Computed values

At the RPBE//rev-vdW-DF2 level, the reaction MoH2(EtCp)2* → MoH2(cyclo[C(CHCH3)CHCHCHCH])(EtCp)* + H* on Mo(110) precovered with 1.7 (EtCp) per nm² (in-plane cell area 1.75 nm²) shows an E_TS relative to the gas-phase reactant of 0.70 eV and a transition-state destabilisation relative to the clean surface, both energies referenced to the gas (positive = less stable) of 2.39 eV.